rev-vdW-DF2 run on cyclic CCHCHCHCHCH adsorbed on the Si-terminated (10-11) surface of hexagonal MoSi2 finished: shortest bond from adsorbate C to surface Si = 1.88 Å, longest C-C bond length within the adsorbate = 1.41 Å
rev-vdW-DF2//r²SCAN+rVV10 run on wurtzite CoO(0001) with 5.7 bridging OH per nm² (a model of cobalt's native oxide), reaction MoF6 → MoF5* + F*, 1.40 nm² cell (remark: r2SCAN+rVV10 missed its lab check on barriers; a higher saddle may lie on the way; a lower path may exist; other bonds change too; the saddle may be that of another motion; this method nearly closes the oxide's gap) finished: transition-state energy (relative to the separated reactants) = -2.37 eV
r²SCAN+rVV10 run on Si(001)-2×1 with H termination, neutral Sn atom on Si's site, 2.36 nm² surface cell finished: Hirshfeld charge of the Sn atom (in the top atomic layer) = 0.17 e, Hirshfeld charge of the Sn atom (in the second atomic layer) = 0.08 e, Hirshfeld charge of the Sn atom (in the third atomic layer (between the dimer rows)) = 0.09 e, Hirshfeld charge of the Sn atom (in the third atomic layer (under a dimer row)) = 0.08 e, Hirshfeld charge of the Sn atom (in the fourth atomic layer (between the dimer rows)) = 0.09 e, Hirshfeld charge of the Sn atom (in the fourth atomic layer (under a dimer row)) = 0.07 e
r²SCAN+rVV10 run on polar orthorhombic (Pca21) ZrO2 with N on 3.12% of the anion sites and compensating vacancies on 1.56% of the O sites, -2% biaxially strained single-domain (111) film, Zr32O61N2 cell, axes 1 and 3 along the long axis and the fluorite-referenced polarization, respectively (remark: not checked against measurements) finished: elastic constant C44 = 84 GPa, elastic constant C55 = 86 GPa, elastic constant C66 = 121 GPa
rev-vdW-DF2 run on bare (100) surface of TiN, ordered monolayer of the thiol C18H38S (R-SH → RS* + ½ H2, R = octadecyl), molecules packed at 3.74 per nm², 1 to a cell (remark: not checked against measurements) finished: reaction energy per molecule (from the uncoated surface and the gas, negative if favourable) = -2.56 eV, reaction energy per area (from the uncoated surface and the gas, negative if favourable) = -9.6 eV/nm², work function of the uncoated surface = 3.20 eV
PBEsol on r²SCAN+rVV10 geometries run on perovskite-phase BaTiO3 with 2 niobium substituted for titanium and 1 barium vacancy for every 8 formula units, minimum-energy configuration among those sampled, fully optimized, Cm symmetry, a ≤ b ≤ c in pseudocubic notation (remark: this method missed its lab check) finished: optical permittivity along a = 5.84, optical permittivity along b = 5.84, optical permittivity along c = 5.88
r²SCAN+rVV10 run on bare (100)-oriented Si0.5Ge0.5 surface reconstructed into a p(2×2) pattern of tilted dimers, reaction GeH4 → GeH3* + H*, 1.22 nm² surface unit cell (remark: this method missed its lab check on barriers; a lower path may exist; one random arrangement of the alloy) finished: activation barrier (from the adsorbed state) = 0.45 eV, transition-state energy (relative to the separated reactants) = -0.04 eV
HISS run on O vacancy with 2 of its neighboring O swapped for 2 N, near the a-Al2O3/a-InGaZnO4 interface, in the amorphous Al2O3, 0.4 Å away from interface 2 (remark: one site in one model; shallow levels aren't counted; a nearby site is lower; a lower state of another sort isn't counted; the defect moves or rebonds away from this site; includes a wider rearrangement of the stack) finished: stable charge with the Fermi level at the VBM of amorphous InGaZnO4 = 4 e, stable charge with the Fermi level at the CBM of amorphous InGaZnO4 = 0.00 e